Simulation summary

We ran PBEsol ΔSCF on r2SCAN+rVV10 geometries on a surface Ta atom (bonded to 5 N, and to F and Mo of the adsorbate; 0.2 Å below the adsorbate-free surface's top heavy atom) beside reacted MoF6 (split into F5Mo (on N and Ta) and F (on Ta)) on clean, distorted cubic TaN(100) surface (adsorbed at an areal density of 0.65/nm²) (remark: its lab check passed, but had no case like this; the thin slab distorts; the surface is metastable, as it has a lower form; the slab is probably too thin, so it may be 0.4 eV off; its calibration, in a metal, may not carry over; other products may be lower) and found that its binding energy of the Ta 4f7/2 photoemission line (zero at the Fermi level, calibrated using one measured line) is 24.12 eV.